DFT results

Crystal & Space group & System & Method & Remark & Result \\
\hline
non-crystalline In-Ga oxide of metal composition In:Ga = 1:2 & - & O atom (bonded to 3 In; 3.05 Å from the defect) at an O vacancy (charge 0; the missing O was bonded to 3 In and 1 Ga; nearest metals Ga at 1.8 Å, In at 2.0 Å, In at 2.0 Å, In at 2.8 Å and In at 3.6 Å) & HSE06 on r2SCAN geometries & such values missed their lab check; a learned potential made the glass & C_Q (e²qQ/h) of ¹⁷O 5.59 MHz \\
GaAs:Zr (F-43m, N_Zr = 6.9×10²⁰ cm⁻³, 3.12% of Ga sites) & - & neutral dopants in a periodic supercell, lattice constants fixed at the undoped r2SCAN values, -43m site symmetry & r2SCAN & not checked against measurements & mean Zr nearest-neighbour bond length 2.594 angstrom; Zr off-center displacement 0.00 angstrom; M_tot per dopant 0.93 Bohr magnetons; average nearest-neighbor distance of the replaced atom in the undoped crystal 2.454 angstrom \\
vitreous Y2Si2O7 & - & one H2O molecule, at the transition state in the bottleneck of one simulation cell, centered 1.05 Å from the nearest atom of the unperturbed glass, shortest contact H···O 1.55 Å & r2SCAN+rVV10 & a learned potential made the glass; bonds of the glass change; for the intact gas, which may also react with the glass; what the saddle joins is unconfirmed; the barrier is only a lower bound for its path; a lower path may be missing & harmonic vibrational frequency of the guest's 7th highest mode with the glass atoms frozen 460 cm^-1; harmonic vibrational frequency of the guest's 8th highest mode with the glass atoms frozen 370 cm^-1 \\
monoclinic ZrO2 & P21/c & Cl on O's site next to Ta on Zr's site, in its lowest form at each charge & HSE06 & the supercell may bias an open shell's anisotropy; not checked against measurements & lowest eigenvalue of the elastic dipole tensor in charge state 0 (positive for lattice expansion) -1.4 eV; middle principal value of the elastic dipole tensor Pij at q = 0 (positive = expands the crystal) 3.1 eV; P1 in the 0 charge state (elastic dipole principal values ordered P1 ≥ P2 ≥ P3, positive for dilatation of the crystal) 18.1 eV \\
RuTi & Pm-3m & cleavage on the (100) plane, with a stepped cut in a cell of 3.07 × 6.13 Å & RPBE on rescaled r2SCAN geometries & not checked against measurements & relaxed cleavage energy (sum over both faces, most stable structure found in r2SCAN) 5.08 J/m^2 \\
AlF3 & - & recoiling Al atom, α-AlF3 structure, bonded to 6 F, 176-atom cell at 0 K, kicked along [1 -0.81 -0.19 0.09], 38° from pointing at a bonded neighbour, on a line that passes 1.0 Å from the F atom 3.4 Å ahead, one trajectory after a recoil of 42.8 eV & r2SCAN & not checked against measurements & trajectory maximum of E_pot − E_pot(perfect crystal) 29.43 eV \\
clean, distorted cubic TaN(100) surface & - & surface N atom (bonded to 4 Ta, and to Ta of the adsorbate; 0.4 Å above the adsorbate-free surface's top heavy atom) beside intact adsorbed Ta(NMe2)5, areal coverage of 0.65 per square nanometer & r2SCAN on r2SCAN+rVV10 geometries & the thin slab distorts; the surface is metastable, as it has a lower form; partly dissociated, with a bond stretched by over 18% & Bader charge on N in the ground state -1.64 e; final-state Bader charge of N, including the core-hole charge -1.40 e \\
abstraction MoO2F2(g) + SiCl3(g) → MoO2F(g) + SiCl3F(g) & - & - & PW6B95-D3(BJ)//ωB97X-D3(BJ) & the same calculation in ωB97M-V missed its lab check on transition metals' reaction enthalpies & enthalpy change of the reaction at 298 K -89.7 kJ mol⁻¹ \\
zinc blende Ge0.5Si0.5 & F-43m & Na on the Ge site (Na_Ge) & r2SCAN with HSE06 band edges & not converged with the cell's size; a charge may not be stable & transition level ε(0/-1) measured from the VBM 0.58 eV; transition level ε(0/-1) measured down from the CBM 0.51 eV \\
amorphous InGaZnO4 with a surface OH density of 6.9 nm⁻² & - & band of the bend of OH bonded to Ga (mixed with the bend of OH bonded to two Zn; one mode per cell) at the reacting site before the step O-H* + O-SiH2(NEt2)* → (O)2SiH2* + HNEt2 (earlier: SiH2(NEt2)2 binds at O-H and loses NEt2 as HNEt2), slab model with a cell area of 1.2 nm² & PBEsol & not checked against measurements; one small patch, and a learned potential made the glass & integrated IR absorption intensity per cell, polarised along the surface normal 4.1 km/mol \\
magnesium oxide & - & complex formed by Ga on the Mg site and Ti on the Mg site (Ga_Mg–Ti_Mg), charge -1, spin 1, about C2v symmetry, nucleus: Mg with 6 O at 2.10 to 2.15 Å, 2.87 Å from the atom with the most spin, mean of 4 alike & DD-PBE0 on HSE06 geometries & - & CQ(²⁵Mg) 3.02 MHz; spin density integrated over the atom's Voronoi cell 0.014 electrons \\
beta-gallium(III) oxide & C2/m & complex formed by Ca on the Ga site and a Li interstitial (Ca_Ga–Li_i), charge +1, spin 1/2, on the Ga site with 6 O at a mean 2.00 Å, about C1 symmetry, nucleus: Ca with 6 O at 2.14 to 2.31 Å, part of the defect, 2.31 Å from the atom with the most spin & HSE06 & the isotropic part lacks core polarization & smallest-magnitude principal value of the ⁴³Ca hyperfine tensor 1.06 MHz; ⁴³Ca principal hyperfine constant A2 (middle in magnitude) 2.55 MHz; Ca-43 hyperfine principal value with the largest modulus 2.63 MHz \\
HfO2(-111) (monoclinic, hydroxylated, 2.3 terminal OH nm⁻² + 2.3 bridging OH nm⁻²) & - & O atom (in H2O2Zr; bonded to H and Zr, and to Hf of the surface) of the adsorbed product of the step O-H* + O-Zr(OH)3* → (O)2Zr(OH)2* + H2O (earlier: ZrCl4 binds at O-H and loses Cl as HCl, then H2O replaces the grafted group's Cl with OH, releasing HCl (three times)), areal coverage of 0.76 per square nanometer & r2SCAN ΔSCF on r2SCAN+rVV10 geometries & not checked against measurements; the product may have lower forms & O 1s core-level shift with respect to O bound to 2 H atoms in gaseous H2O -2.71 eV; initial-state contribution to the oxygen 1s chemical shift from oxygen with 2 bonded hydrogen neighbours in H2O vapour 0.59 eV; screening term in ΔEB(O 1s) relative to O bound to 2 H in H2O(g) -3.30 eV \\
non-crystalline In-Zn oxide of metal composition In:Zn = 2:1 & - & In atom (neighbours O at 2.02, 2.07, 2.10, 2.29 and 2.37 Å; nearest metal Zn at 2.78 Å; 2.72 Å from the defect) at an O vacancy with one H 3.6 Å away (charge 0; as H on metal; the missing O was bonded to 3 In; the metals nearest to the vacant site are In at 2.0 Å, In at 2.0 Å, In at 2.7 Å, In at 3.4 Å and In at 3.5 Å) & r2SCAN & not checked against measurements; a learned potential made the glass; it may ionize in a larger cell; this method's Ga and In couplings were 30 to 70% too small in two measured radicals; the isotropic part lacks core polarization; this form is never the stable one in HSE06 & isotropic hyperfine interaction with the indium-115 nucleus -48.8 MHz; ¹¹⁵In A-tensor principal value (smallest by absolute value) -35.9 MHz; A_mid(¹¹⁵In) (hyperfine principal value of intermediate magnitude) -55.0 MHz; largest-magnitude principal value of the ¹¹⁵In hyperfine tensor -55.6 MHz \\
neutral hydrolysis in water of the Y–O bond in the Y silicate cluster model Y(OH)2(H2O)–OSi(OH)3 & - & pure-water hydrolysis, 3 explicit water molecules added & ωB97M-V/SMD//B3LYP-D4 & this method missed its lab check; the metal has fewer neighbors than in many solids, so may react far more easily than its film; the metal may hold too few waters; ωB97M-V's barriers on metals are below measured ones; forms with a further bridge, which can be much lower, were left out & overall free-energy barrier ΔG‡ (25 °C, largest climb from the reactants or any earlier minimum) 30.7 kJ mol⁻¹; log10 of the Eyring rate constant per bond (s⁻¹) in pure water at 25 °C 7.4 \\
C transport along the Σ7 symmetric tilt grain boundary of fcc Au (boundary plane (321), tilt axis [-111]) & - & - & RPBE & the same calculation in r2SCAN missed its lab check & total activation energy for diffusion along [-111] 0.62 eV; total activation energy for diffusion along [1-45] 0.62 eV; change in diffusion activation energy from bulk to boundary (direction of lowest activation energy) 0.12 eV; ΔQ + E_seg for the direction of lowest activation energy, with ΔQ = Qgb − Q_bulk -0.51 eV \\
gallium nitride & - & complex formed by Be on the Ga site and Zn on the Ga site (Be_Ga–Zn_Ga), overall spin moment 0 μB when the defect charge is 0, 1 μB when it is -1 & DD-r2SCAN & one charge is never the lowest (negative U); one vibration describes it poorly; from an extrapolated curve; such values missed their lab check & SHR in charge state 0, from the geometry of charge state -1 12 \\
cubic boron arsenide & - & Ru on the B site (Ru_B), net charge +1 e & HSE06 (partly with r2SCAN force constants) + T-matrix & not checked against measurements; from a small supercell, whose images affect the defect strongly & frequency of the lowest phonon-scattering resonance, sharp or broad, determined from scattering phase shifts 3.0 THz \\
Pca2₁ HfO2 with La on 9.38% and V on 9.38% of the cation sites & - & zero stress, one Hf26La3V3O64 SQS supercell, coherent switching, oxygen moving across the cation planes, Pbcm pathway & r2SCAN+rVV10 & the polar phase is strongly distorted & average relative displacement of anions and cations on polarization reversal 0.871 angstrom; effective charge per anion over the polarization reversal path -2.06 e \\
C-type dysprosia & - & vanadium on the Dy site, Wyckoff position 24d, coordinated by 6 O at an average distance of 2.28 Å & HSE06 & this method missed its lab check on levels & ZPL of the conduction-band-to-defect transition (initial charge state +1) 2.77 eV; reorganization energy for electron capture by the q = +1 defect 1.38 eV; average phonon energy for electron capture in charge state +1 73 meV; lower bound to the Huang-Rhys S factor for electron capture at a centre in charge state +1 19.0; classical barrier for nonradiative electron capture in the +1 charge state 0.35 eV; Eem (radiative e⁻ capture, initial charge +1) 1.38 eV \\
germanium monovacancy near the interface of SiO2 with the (001) face of germanium & - & 0.8 Å into the Ge from interface 1, at a site bonded to 2 Ge + 2 O & HISS & one site in one model; includes a wider rearrangement of the stack; the carrier is trapped on other atoms nearby; not converged with the cell's size; the same calculation in HSE06 missed its lab check & Fermi energy relative to the Ge VBM at which charge states 0 and -1 are equally stable 0.40 eV \\
diamond cubic Si & Fd-3m & Bi on Si's site next to C on Si's site, in its lowest form at each charge & r2SCAN & - & transition level ε(+1/0) measured from the VBM 0.44 eV; linear pressure coefficient of ε(+1/0) − E_VBM 6 meV/GPa; pressure coefficient of the (+1/0) transition level relative to the conduction band, as depth below the CBM -23 meV/GPa \\
the transition state of the gas-phase oxidative addition CoH(PF3)3 + Si2H6 → CoH(SiH3)2(PF3)3 & - & singlet path & ωB97X-D3(BJ) & - & silicon–silicon separation in the breaking bond 2.36 angstrom; Mayer bond order for the silicon–silicon bond being cleaved 0.84; length of the shorter forming Co–Si bond 2.62 angstrom; Co-Si Mayer bond order of the shorter forming bond 0.28; r(Co–Si) of the longer forming bond 2.82 angstrom; Mayer bond order, Co-Si, longer of the forming bonds 0.23 \\
Si2Cl6 adsorbed on Si-terminated Mo3Si(110) precovered with 14.8 O per nm² & - & 1.35 nm² cell & r2SCAN+rVV10//rev-vdW-DF2 & the same calculation in rev-vdW-DF2 missed its lab check on clean surfaces; the surface itself rearranges; the layer rearranges into a lower form than its reference; the layer has a lower arrangement that the search missed & E_ads (negative if bound) -0.46 eV \\
amorphous InGaZnO_x (In/Ga/Zn molar ratio 5/1/3) & - & Zn atom (bonded to 4 O; 3.76 Å from the defect) at an O vacancy holding one H (charge +1; as H on metal; the missing O was bonded to 4 In; nearest metals In at 2.0 Å, In at 2.0 Å, In at 2.3 Å, In at 3.6 Å and In at 3.6 Å) & r2SCAN & such values missed their lab check; a learned potential made the glass; the sign means little, as η is near 1 & C_Q (e²qQ/h) of ⁶⁷Zn 19.1 MHz; asymmetry ηQ of the quadrupole coupling tensor 0.96 \\
SiHCl3(ads) → SiHCl2(ads) + Cl(ads) on TaSi2(10-12) (Si termination, I precoverage 6.5 nm⁻²) & - & periodic surface cell of 1.53 square nanometres & harmonic transition-state theory on rev-vdW-DF2 & this method missed its lab check on clean surfaces' barriers; the surface itself rearranges; an adsorbed state may be short-lived; the layer rearranges into a higher form than its reference, and a lower one may exist; the search may have missed a lower arrangement of the layer & log10 k_fwd (s⁻¹) at 200 °C -17.7; log10 k_fwd (s⁻¹) at 300 °C -12.6; log10 k_fwd (s⁻¹) at 400 °C -9.0 \\
zinc-blende GaP & F-43m & N on P's site next to a vacancy of P, charge 0, spin 1/2, about C1 symmetry, nucleus: Ga with 1 N at 2.03 Å and 3 P at 2.38 to 2.40 Å, 3.39 Å from the atom with the most spin & PBEsol on HSE06 geometries & this charge is never the stable one & spin density integrated over the atom's Voronoi cell 0.018 electrons \\
unsupported (100) thin film of β-phase (C2/m) Ga2O3 with a thickness of 6 cation layers & - & indexed on a 12.2 × 3.0 × 5.8 Å cell, 2×1 cell, bare, doped with 1 Mg for Ga and 1 interstitial H per 35 Å² cell, dopants in the outermost cation layer & PBEsol on r2SCAN+rVV10 geometries & the same calculation in r2SCAN+rVV10 missed its lab check & E_seg relative to the middle of the film (negative means favorable) -0.353 eV per Mg \\
HCOOH* → COOH* + H* on Ir(111) with 1.9 hfac ligands per nm² preadsorbed & - & 1.61 nm² cell, hfac: hexafluoroacetylacetonate & harmonic transition-state theory on r2SCAN+rVV10//rev-vdW-DF2 & the same calculation in rev-vdW-DF2 missed its lab check on clean surfaces' barriers & log10 k_fwd (s⁻¹) at 200 °C 5.9; log10 k_fwd (s⁻¹) at 300 °C 7.0; log10 k_fwd (s⁻¹) at 400 °C 7.7; log10 of the backward rate constant in site⁻¹ s⁻¹ at 300 °C and unit coverages 0.5 \\
a shorted capacitor of wurtzite AlN (0001) between Pt(111) electrodes & - & 8 cation planes thick, fcc Pt strained to fit the film, abrupt single-domain model, with 1/3 N removed and 1/3 O added for each outermost cation at its top interface, polarized toward the top interface, at the interface that the polarization points away from & r2SCAN+rVV10 & not checked against measurements; an electrode reconstructed & areal number density of film N to electrode Pt contacts 12.0 per nm²; min. contact length (film N to electrode Pt) 2.17 angstrom; ⟨d⟩ of N(film)–Pt(electrode) contacts 2.18 angstrom; areal number density of film Al to electrode Pt contacts 28.0 per nm²; min. contact length (film Al to electrode Pt) 2.76 angstrom; ⟨d⟩ of Al(film)–Pt(electrode) contacts 3.00 angstrom \\
reaction Co(acac)3* → Co(CH3C(O)CHC(CH2)O)(acac)2* + H* on Co/Si-terminated CoSi(100) precovered with 2.6 CH3 per nm² & - & 1.56 nm² cell, acac: acetylacetonate & RPBE//rev-vdW-DF2 & the reactant is unbound in this method, so this means little & energy barrier for the surface reaction from the adsorbed initial state 1.00 eV \\
(0001) face of beta-Si3N4 bearing 6.0 NH2 and 6.0 NH species per square nanometre & - & N atom (in a molecule with no bond to the surface; bonded to 2 C and Sn; accepting an H bond from N; one of 4 alike) of intact adsorbed Sn(NMe2)4, areal coverage of 0.67 per square nanometer & r2SCAN ΔSCF on r2SCAN+rVV10 geometries & its lab check passed, but had no case like this & BE(N 1s) relative to E_vac of the surface prior to adsorption (single-line experimental calibration) 402.93 eV; N 1s chemical shift referenced to the substrate's own N 1s line 2.51 eV; initial-state contribution to the substrate-referenced nitrogen 1s binding-energy shift 2.13 eV; N 1s XPS shift due to final-state effects, measured from the substrate's own peak 0.38 eV \\